the reaction RhF6* → RhF5* + F* on Rh(111) precovered with 6.0 NH per nm², 1.01 nm² cell by RPBE//rev-vdW-DF2 (remark: the layer rearranges into a higher form than its reference, and a lower one may exist; any barrier to entering the layer is left out) => apparent activation energy relative to the gas-phase reactant -2.53 eV
gas-phase ligand exchange Ni(CH2CHCH2)Cp + Al(C2H5)3 → Ni(C2H5)Cp + Al(CH2CHCH2)(C2H5)2 by ωB97X-D3(BJ) => reaction entropy ΔS$_{r}$ (298 K, 1 bar) -0.1 J/(mol K), ΔZPE of reaction -1.2 kJ mol⁻¹
CF2 adsorbed on GaAs(100)-(2×2), ending in As-S pairs, coverage 0.78 per nm², intact by r2SCAN+rVV10 (remark: at best metastable, as a reacted form is lower in r2SCAN+rVV10; a bond of the surface opens) => net QTAIM charge of the adsorbate -0.74 e, ΔE$_{vac}$ on adsorption 0.13 eV
reduced-density amorphous InGaZnO$_{4}$ (ρ = 4.75 g cm⁻³), In atom (bonded to 6 O; to 5 O without the defect; 3.97 Å from the defect) at an O vacancy (charge +2; the missing O was bonded to 2 In and 1 Ga; nearest metals Ga at 2.1 Å, In at 2.3 Å, In at 3.2 Å, In at 3.2 Å and Zn at 4.0 Å) by HSE06 on r2SCAN geometries (remark: such values missed their lab check, which had only other elements; a learned potential made the glass; includes a lasting rearrangement of the glass; the sign means little, as η is near 1) => ¹¹⁵In quadrupolar coupling constant C_Q -261 MHz